Task: estimate the HSE06 result for RuOsSi3 (Pbcn).
Answer: calculated least direct gap 1.17 eV

Task: estimate the GGA-PBEsol result for Sc3B4Se (R-3m).
Answer: density 4.47 g/cm³, energy above competing phases 102 meV/atom and states at Fermi level 0.38 per eV per atom

Q: What does r2SCAN+rVV10 give for La4Se4I (I4/m)?
A: The volume is 32.0 Å³/atom.

Q: What does r²SCAN give for rutile-type OsO2?
A: The reflectance at 58.4 nm by TDDFT is 11.2 %, the reflectance at 30.4 nm by TDDFT is 1.64 %, the depth of absorption at 58.4 nm by TDDFT is 6.9 nm and the depth of absorption at 30.4 nm by TDDFT is 13.5 nm.

Q: What does r²SCAN give for La4TiNb3VO15 (C2/m)?
A: The largest atomic moment is 1.83 μB, the magnetisation is 0.00 T, the size of the spin polarisation at Fermi level is 0.00 % and the lead of parallel spins over the best other order is -24 meV per magnetic atom.

Task: estimate the Boltzmann equation in PET-MAD, on a structure that the potential relaxed and DFT didn't result for KSi2P3 (C2/c) (temperature: 300).
Answer: mean lattice thermal conductivity at 300 K by the Boltzmann equation in a learned potential 2.98 W/(m K), lattice thermal conductivity in its best direction at 300 K by the Boltzmann equation in a learned potential 4.06 W/(m K), lattice thermal conductivity in its worst direction at 300 K by the Boltzmann equation in a learned potential 0.89 W/(m K), ratio of the best direction's lattice thermal conductivity to the worst's at 300 K by the Boltzmann equation in a learned potential 4.55, mean lattice thermal conductivity with one isotope of each element at 300 K by the Boltzmann equation in a learned potential 3.00 W/(m K) and mean width of the phonons, as a share of their frequency, at 300 K by the Boltzmann equation in a learned potential 1.27 %

Q: What does r²SCAN give for BaIrF6 (R-3) (remark: the magnetic order is undecided)?
A: The largest atomic moment is 0.51 μB, the magnetisation is 0.10 T and the lead of parallel spins over the best other order is 0.0 meV per magnetic atom.

Task: estimate the r2SCAN+rVV10 result for the (10-13) surface of Tl2S (P-3m1) (remark: perhaps lowered by a distortion).
Answer: surface energy 0.26 J/m2